Simulation summary

Within DFT-PBE, FeAg3 (space group Pm-3m) (remark: not the ground state) is found to have a net moment of 0.76 μB/atom.